At the r2SCAN+rVV10 on rev-vdW-DF2 geometries level, an ordered monolayer of the carboxylic acid C7H6O2 (R-COOH → RCOO* + ½ H2, R = phenyl) on pristine Ti(0001) (3.37 molecules/nm², 1 per cell) (remark: not checked against measurements; r2SCAN+rVV10's magnetism here may be an artefact) shows a Φ_bare of 4.62 eV.